crystal  symmetry  functional  remark  formation energy [eV per atom]
Zr3Bi2P  Cmcm, orthorhombic  DFT (r2SCAN)  -  -0.76
Ti4Ru3Al  Pmmm, orthorhombic  rMS-RPBEl  doubtful: it includes the strain energy of another functional's geometry  -0.67
TiAu5As  P4/mmm, tetragonal  optPBE-vdW  doubtful: it includes the strain energy of another functional's geometry  -0.03
PtGe2SeTe2  Imm2, orthorhombic  PET-OMat-S (machine-learned potential)  -  -0.06
Cd3SnZnTe5  R3m, rhombohedral  DFT (r2SCAN)  doubtful: it includes the strain energy of another functional's geometry  -0.34
Ti2WCr3  P4/mmm, tetragonal  BEEF-vdW  -  0.03
Ru4FeAl3  P4/mmm, tetragonal  MS-PBEl  doubtful: it includes the strain energy of another functional's geometry  -0.57
Li4ZrS4  I-42m, tetragonal  SevenNet-0 (machine-learned potential)  -  -1.29